Crystal & System & Method & Remark & Isotropic component of the ¹⁷O hyperfine tensor [MHz] & Smallest-magnitude principal component of the oxygen-17 hyperfine interaction [MHz] & Intermediate-magnitude principal value of the ¹⁷O hyperfine tensor [MHz] & ¹⁷O hyperfine principal value (largest in magnitude) [MHz] \\
\hline
amorphous InGaZnO4 (cooled at 270 K/ps) & O atom (neighbours Ga at 1.83 Å (which has 4 O), In at 2.15 Å (4 O), In at 2.22 Å (6 O), In at 2.31 Å (5 O); 2.43 Å from the defect) at an O vacancy (charge +1; the missing O was bonded to 2 In, 1 Ga and 1 Zn; nearest metals In at 1.9 Å, Zn at 2.3 Å, In at 2.8 Å, Ga at 3.3 Å and Ga at 3.4 Å) & LAK on r2SCAN geometries & not checked against measurements; a learned potential made the glass; it may ionize in a larger cell; this form is never the stable one in HSE06 & -92.0 & -79.0 & -80.0 & -118 \\